Calculated properties

According to transition-state theory on RPBE//r2SCAN+rVV10, the reaction O-AlMe(OiPr)* + H2O2 → O-Al(OMe)(OiPr)* + H2O (oxidant's insertion; following O-H* + AlMe2(OiPr) → O-AlMe(OiPr)* + CH4; the grafted Al is bonded to one O and one OH of the surface) on α-cristobalite SiO2(101) with 4.9 single silanols per nm² (1.63 nm² cell) (remark: not checked against measurements) has a common logarithm of the rate coefficient in s⁻¹ for reaction from the adsorbed state at T = 300 °C of 4.2 and a common logarithm of the rate coefficient in s⁻¹ for reaction from the adsorbed state at T = 400 °C of 5.8.